{"compound": "K4AgAuBiSb", "space_group": "Cm", "method": "GGA-PBEsol", "mean distance from the Bi site to its 2 nearest neighbours [Å]": 2.746}